Computed values

Co(iPr-dad) adsorbed on Si-terminated CoSi2(111), iPr-dad: 1,4-diisopropyl-1,4-diazabutadiene
functional: rev-vdW-DF2
shortest bond from adsorbate Co to surface Si: 2.28 Å
shortest bond from adsorbate Co to surface Co: 2.55 Å
shortest bond from adsorbate N to surface Si: 1.86 Å
longest C-C bond length within the adsorbate: 1.53 Å
Co-N bond length within the adsorbate: 2.05 Å
longest C-N bond length within the adsorbate: 1.51 Å

Co(acac)2 adsorbed on Co/Si-terminated CoSi(100) precovered with 15.4 Si per nm², 1.56 nm² cell, acac: acetylacetonate
functional: rev-vdW-DF2
remark: the surface itself rearranges; the layer is metastable
shortest bond from adsorbate Co to surface Si: 2.23 Å
longest C-C bond length within the adsorbate: 1.51 Å
longest Co-O bond length within the adsorbate: 1.87 Å
longest C-O bond length within the adsorbate: 1.29 Å